{"formula": "orthorhombic ZnTaNbN4", "sg": "#74", "xc": "mBEEF", "remark": "doubtful: the cell and its end members may not have kept one structure", "alloy formation enthalpy from the Fd-3m parent compounds ZnTa2N4 and ZnNb2N4 [meV atom⁻¹]": 0.315}
{"formula": "rhombohedral Zn2TaNb3N8", "sg": "#166", "xc": "hybrid DFT (HSE06)", "remark": "doubtful: it includes the strain energy of another functional's geometry", "alloy formation enthalpy from the Fd-3m parent compounds ZnTa2N4 and ZnNb2N4 [meV atom⁻¹]": -0.523}
{"formula": "Zn2Ta3NbN8", "sg": "R-3m", "xc": "mBEEF", "remark": "doubtful: the cell and its end members may not have kept one structure", "alloy formation enthalpy from the Fd-3m parent compounds ZnTa2N4 and ZnNb2N4 [meV atom⁻¹]": 0.221}